| crystal | symmetry | case | method | remark | result |
|---|---|---|---|---|---|
| CCCHCHCO adsorbed on Rh(100) | - | - | RPBE//rev-vdW-DF2 | the same calculation in rev-vdW-DF2 missed its lab check | E_form (ref. CH4(g), H2O(g), H2(g)) 7.12 eV |
| Ti-site-substituted CaTiO3 in the perovskite structure (1 C per 8 f.u.) | - | σ = 0, P1, pseudocubic axes sorted a ≤ b ≤ c | PBEsol on r²SCAN+rVV10 geometries | not checked against measurements | average carbon Born charge along a 2.60 e; ⟨Z*bb⟩ of C 1.89 e; average c-axis Born charge of carbon 3.21 e; average oxygen Born charge along a -2.71 e; ⟨Z*bb⟩ of O -2.66 e; average c-axis Born charge of oxygen -2.72 e |
| amorphous oxide of In and Ga in the atomic ratio 2:1 | - | In atom (neighbours O at 2.12, 2.12, 2.17, 2.18 and 2.44 Å; H at 1.93 Å; nearest metal Ga at 3.06 Å; 1.93 Å from the defect) at interstitial H (charge -1; as H on metal; nearest metals In at 1.9 Å, In at 1.9 Å, Ga at 2.3 Å, In at 3.2 Å and Ga at 3.3 Å) | HSE06 on r²SCAN geometries | such values missed their lab check, which had only other elements; a learned potential made the glass; usually not the lowest form at this charge | ¹¹⁵In quadrupole coupling C_Q (eQV_zz/h) 217 MHz; electric-field-gradient (EFG) asymmetry η 0.73 |
| rock-salt MgO | - | titanium–boron defect pair (Ti_Mg–B_Mg), charge 0, spin 3/2, about C1 symmetry, nucleus: Mg with 6 O at 2.02 to 2.12 Å and 1 B at 2.53 Å, 4.26 Å from the atom with the most spin | DD-PBE0 on HSE06 geometries | a state with opposed spins is lower; the ground state is unsure | ²⁵Mg quadrupolar coupling constant CQ -3.70 MHz; N↑ − N↓ in the atom's Voronoi cell 0.006 electrons |
| SiC | #186 | Cr on the Si sublattice at the C-terminated core of the Frank partial dislocation of vacancy character, 4H polytype, b = 1/4[0001], u = ⟨11-20⟩, stacking-fault plane (0001), lowest-energy core model found, linear defect density 1 per 12.3 Å | r²SCAN | not checked against measurements | charge transition level ε(0/-1) at the dislocation core, relative to the bulk VBM 1.56 eV; bulk defect level (0/-1) above Ev 2.22 eV |
| monoclinic HfO2 | P21/c | La on Hf's site next to S on O's site, charge 0, spin 1/2, on the O site with 3 Hf at a mean 2.08 Å, about C1 symmetry, nucleus: Hf with 7 O at 2.05 to 2.26 Å and 1 S at 2.74 Å, 2.74 Å from the atom with the most spin | r²SCAN on HSE06 geometries | this charge is never the stable one; the isotropic part lacks core polarization | isotropic component of the ¹⁷⁷Hf hyperfine tensor -10.8 MHz; ¹⁷⁷Hf anisotropic hyperfine parameter b (A∥ = a + 2b) 0.30 MHz |
| sinoite (Si2N2O) | - | nitrogen–nitrogen defect pair (N_O–N_O), q = +2 | r²SCAN | such values missed their lab check; the frozen core may make Si's shifts 10 to 20% too large | initial-state contribution to the Si 2p XPS binding-energy shift from the pristine crystal, averaged over 2 atoms 2.0 Å from the defect centre 1.75 eV; initial-state contribution to the Si 2p XPS binding-energy shift from the pristine crystal, averaged over 2 atoms 2.7 Å from the defect centre 1.69 eV |
| addition MoO2(acac)2(g) + HI(g) → MoO(acac)2(OH)I(g) | - | acac: acetylacetonate | transition-state theory with Eckart tunneling on ωB97M-V//ωB97X-D3(BJ) | not checked against measurements; may be far slower at low pressure | log10 k at 100 °C (high-pressure limit, k in cm³ molecule⁻¹ s⁻¹) -23.3; log10 k at 200 °C (high-pressure limit, k in cm³ molecule⁻¹ s⁻¹) -21.4; log10 k at 300 °C (high-pressure limit, k in cm³ molecule⁻¹ s⁻¹) -20.1; log10 k at 400 °C (high-pressure limit, k in cm³ molecule⁻¹ s⁻¹) -19.2 |